DFT results

Compound & Space group & Case & measured & Theory & Remark & Result \\
\hline
Sc3VIr12 & Im-3m & - & - & r2SCAN & - & volume 15 Å³ per atom \\
Hf$_2$NiP(010) slab & P2$_1$/m & d$_{slab}$ = 3.6 Å & - & HSE06 & - & theoretical band gap 0.0 eV \\
Pd$_5$In & R32 & neutral B$_\text{i}$, 24-atom cell, Pd-rich growth conditions & - & PET-OMAD-S (machine-learned potential) & - & formation energy -0.1 eV \\
HfTi$_2$VO$_8$ & Immm & - & - & r2SCAN & - & volume 11 Å³ per atom \\
Cu$_2$As$_2$O$_7$ & C2/c & - & - & PBEsol & not the ground state; doubtful: the moment doesn't fit the electron count, so bands are partly filled on this k-mesh & density of states within about 0.4 eV of the Fermi level 0.260 states/eV per atom; spin polarisation near the Fermi level -4.80 %; largest spin moment on one atom 0.549 μB \\
AgAlO2 & P63/mmc & - & AgAlO2 (β, cristobalite type): band gap 2.83 eV & WC & - & theoretical widest gap near the Fermi level 1.501 eV; theoretical gap between filled and empty levels 1.501 eV \\
HfTi5Ni4Zn2 & I4/mmm & - & - & PET-OMat-S (machine-learned potential) & - & elastic Debye temperature 238.8 K \\
IrGa4Al & I4/mcm & Li substituting for Ga, 1 in 16 & - & r2SCAN & - & density of states within about 0.4 eV of the Fermi level 0.332 states/eV per atom \\
Se$_2$Cl & C2/m & P$_\text{Se}$ (3-fold site), 1 in every 24 substituted & - & LDA & doubtful: it includes the strain energy of another functional's geometry & substitution energy -0.1 eV \\
Mn3Al3SiGe2 & Fmm2 & - & - & SevenNet-0 (machine-learned potential) & - & transverse speed of sound in a polycrystal 2.803 km/s; elastic Debye temperature 398.8 K \\
diamond (C) & - & neutral V$_\text{C}$, 54-atom cell, chemical potentials of the pure elements & C (graphite, P63/mmc): vacancy formation energy 7 eV (experimental estimate) & MACE-MPA-0 (machine-learned potential) & - & formation energy 4.5 eV \\
Pt$_5$NiGe$_3$ & Amm2 & - & - & PBEsol & - & elastic Debye temperature 231.6 K \\
SrCu$_4$Ga$_4$ & I4/m & - & - & BLYP & - & density of states within about 0.2 eV of the Fermi level 0.207 states/eV per atom \\
Cs$_2$ScCoBr$_6$(10-10) slab & P-3m1 & d$_{slab}$ = 19.7 Å & - & PBEsol & - & surface energy 0.1 J/m² \\
spinel HgIn$_2$S$_4$ & - & neutral S$_\text{Hg}$, 28-atom cell, chemical potentials of the pure elements & - & HSE06 & - & formation energy 2.2 eV \\
NaAg3ZrSeS3 & R3m & - & - & HSE06 & - & bulk modulus 31 GPa \\
ZrNiSi & P4/nmm & - & - & r2SCAN+rVV10 & - & formation energy -0.9 eV per atom \\
TaPd$_2$Cu(110) slab & P4/mmm & d$_{slab}$ = 8.0 Å & - & HSE06 & - & theoretical band gap 0.0 eV \\
BaMg$_5$Pt$_2$(100) slab & Immm & d$_{slab}$ = 10.8 Å & - & HSE06 & - & work function 3.3 eV \\
RbSrCl2Br & P4/mbm & (101) surface, 4.7 Å film & - & rMS-RPBEl & - & electron affinity 1.9 eV \\
Tl3CdBi & P21/m & - & - & HISS & - & volume 29 Å³ per atom \\
B8 AlP & - & - & - & HSEsol & - & density of states within about 0.4 eV of the Fermi level 0.115 states/eV per atom \\
LiScPdGe(110) slab & F-43m & d$_{slab}$ = 6.6 Å & - & HSEsol & doubtful: it includes the strain energy of another functional's geometry & surface energy 1.3 J/m² \\
HgSnS(11-20) slab & P3m1 & d$_{slab}$ = 5.9 Å & - & PBEsol & - & ionization potential 4.5 eV \\
Ag$_{11}$CuSn$_3$Sb & Pmm2 & - & - & r2SCAN & - & lattice constant a 4.802 Å; lattice constant b 11.88 Å; lattice constant c 5.216 Å \\
FeOs$_3$In$_{12}$ & Amm2 & - & - & TM & doubtful: the gap is so narrow that the bands may be inverted & mean electron effective mass 0.78 electron masses \\
TaB & Cmcm & Ag substituting for Ta, 1 in 14 & - & r2SCAN & - & lattice constant a 3.299 Å; lattice constant b 8.720 Å; lattice constant c 3.144 Å; mean distance from the doped site to its 7 nearest neighbours 2.504 Å; change in volume per atom 0.434 % \\
KRuO$_3$ & R-3m & - & - & PBEsol+DMFT & - & largest lasting moment of a d shell in the paramagnet 0.276 μB; largest instantaneous moment of a d shell 1.615 μB \\
TiVO$_4$ & Imm2 & - & - & PBEsol & - & lattice constant a 3.726 Å; lattice constant b 3.754 Å; lattice constant c 9.370 Å; density 4.126 g/cm³; mean distance to the nearest neighbour 1.905 Å; shortest distance between two atoms 1.895 Å \\
Ca$_2$Rh$_3$P & R-3m & neutral V$_\text{P}$, 24 atoms per supercell & - & r2SCAN & - & mean outward shift of the defect site's first shell of neighbours 0.121 Å; largest shift of a host atom 0.183 Å \\
Li2ThBr6 & P-31m & sheet, 1 layer & - & MVS & - & electron affinity 3.3 eV \\
purple plague (AuAl$_2$) & Fm-3m & Ag$_\text{Au}$, 1 in every 8 substituted & - & PET-OMat-S (machine-learned potential) & - & substitution energy 1.3 eV \\